r2SCAN meta-GGA predicts that cubic Ta (Im-3m, cubic) ([-1-11] shear on (112) at fixed hydrostatic p = 8 GPa, other σij relaxed, σ and ε taken with respect to the unsheared state at p) has a strain normal to the plane (at 1.4% shear strain) of 0.1 %, a strain normal to the plane (at 3.5% shear strain) of 0.3 %, a strain normal to the plane (at 7% shear strain) of 0.5 %, a strain normal to the plane (at 10.5% shear strain) of 0.7 % and a strain normal to the plane (at 14% shear strain) of 0.7 %.

r2SCAN meta-GGA gives cubic Rh (Fm-3m, cubic) ([11-2] shear on (111) at fixed hydrostatic p = 8 GPa, other σij relaxed, σ and ε taken with respect to the unsheared state at p) a strain normal to the plane (at 1.4% shear strain) of 0.0 %, a strain normal to the plane (at 3.5% shear strain) of 0.1 %, a strain normal to the plane (at 7% shear strain) of 0.3 %, a strain normal to the plane (at 10.5% shear strain) of 0.8 %, a strain normal to the plane (at 12.2% shear strain) of 1.1 % and a strain normal to the plane (at 14% shear strain) of 1.4 %.